r²SCAN molecular dynamics predicts that the recoil ejection of HfF from the surface of initially bare monoclinic HfO2(-111), then modified (O replaced by 2 F: 5.3 per nm²) (kick along the outward normal to the group HfF as a whole, which has 3 Hf-O and 4 Hf-F bonds to the surface and whose Hf lies 1.86 Å below the highest atom, 1.31 nm² cell at 0 K, one trajectory after a recoil of 20.54 eV, the departing fragment being the kicked atoms with any ligands that hung on them, less any that have broken away) (remark: may be off, as the trajectory didn't conserve energy well) has a force pulling the departing fragment back at t = 13.13 fs of 3.70 eV/Å, a force pulling the departing fragment back at t = 23.66 fs of 5.56 eV/Å, a force pulling the departing fragment back at t = 37.04 fs of 7.25 eV/Å, a force pulling the departing fragment back at t = 51.36 fs of 7.73 eV/Å, a force pulling the departing fragment back at t = 68.49 fs of 4.32 eV/Å and a force pulling the departing fragment back at t = 88.5 fs of 5.69 eV/Å.